{"formula": "Ba1 Ge2 Pd1 Si1", "sg": "I4mm, no. 107", "xc": "HSE06 hybrid DFT", "remark": "doubtful: it includes the strain energy of another functional's geometry", "E_f [eV per atom]": -0.58}
{"formula": "As1 B3 In3 P5", "sg": "P3m1, no. 156", "case": "Cd atom occupying an In lattice site (site 2 of 3), 1/9 substitution", "xc": "HSE06 hybrid DFT", "remark": "doubtful: it includes the strain energy of another functional's geometry", "ΔE_sub [eV]": 0.33}
{"formula": "kesterite Cu2ZnGeS4", "case": "Ga atom occupying a Cu lattice site (site 1 of 2), 1/8 substitution", "xc": "r2SCAN meta-GGA", "unit-cell parameter a [Å]": 5.365, "c-axis length [Å]": 10.64, "relative change in mean atomic volume [%]": 3.313}
{"formula": "(100)-oriented Co7 Ir1 Ni2 surface", "sg": "C2/m, no. 12", "case": "18.7-Å-thick slab", "xc": "HISS", "magnetic moment [μB per atom]": 1.62}
{"formula": "(010)-oriented ordered In0.2Ga0.2Al0.6P surface", "sg": "Imm2, no. 44", "case": "7.8-Å-thick slab", "xc": "r2SCAN meta-GGA", "calculated band gap [eV]": 1.54}
{"formula": "FeCoPd4Ni10", "sg": "C2/m", "xc": "MVS", "magnetic moment [μB per atom]": 0.84}
{"formula": "V5BGe3", "sg": "P63/mcm", "case": "Al substituting for B, 1 in 4", "xc": "HSE06 hybrid DFT", "ΔE_sub [eV]": 2.20}
{"formula": "(010)-oriented Ni1 Ti1 surface", "sg": "Pnma, no. 62", "case": "8.1-Å-thick slab", "xc": "HSE06 hybrid DFT", "mean density of states in a window of roughly ±0.2 eV centred on EF [states/eV per atom]": 0.708}